Simulation summary

LaY4Ag in P4/mmm, (101) surface, 10.4 Å film / HISS+SOC / density of states within about 0.2 eV of the Fermi level: 1.087 states/eV per atom
Zr₈Sc, slab model of the (10-10) surface, thickness ≈ 7 Å, indexed as {11-20} in the underlying hexagonal cell, Ta substituted for the outermost Zr / r²SCAN / density of states within about 0.2 eV of the Fermi level: 1.814 states/eV per atom
VTa2NbC4 in R-3m / HSE12 / density of states within about 0.2 eV of the Fermi level: 0.289 states/eV per atom
GaRu₂V₂(110) surface in Cmcm, No. 63, 8.9 Å thick / HSE06 / density of states within about 0.2 eV of the Fermi level: 0.440 states/eV per atom
ScMn2Ga4 in I4/mmm, (101) surface, 11.9 Å film / r²SCAN / density of states within about 0.2 eV of the Fermi level: 0.557 states/eV per atom / spin polarisation near the Fermi level: -24.87 % / largest spin moment on one atom: 4.026 μB
Ag2TcBr6 in R-3 / HSE03 / density of states within about 0.2 eV of the Fermi level: 0.808 states/eV per atom
Al₂GaNiPd₂Hf₃ in Amm2, No. 38 / HISS / density of states within about 0.2 eV of the Fermi level: 0.197 states/eV per atom
TaAs(10-10) surface in P6₃/mmc, No. 194, 17.3 Å thick / LDA / density of states within about 0.2 eV of the Fermi level: 0.563 states/eV per atom
WN in Pm-3m, (110) surface, 6.7 Å film / GGA-PBEsol / density of states within about 0.2 eV of the Fermi level: 0.556 states/eV per atom
Ga₄PdSc₅ in P4/mmm, No. 123 / r²SCAN+SOC / density of states within about 0.2 eV of the Fermi level: 0.389 states/eV per atom
VO(100) surface in P4/nmm, No. 129, 12.6 Å thick / LDA / density of states within about 0.2 eV of the Fermi level: 0.575 states/eV per atom
LaPt2PdSi2 in P-3m1, (10-10) surface, 10.9 Å film / SG4 / density of states within about 0.2 eV of the Fermi level: 0.468 states/eV per atom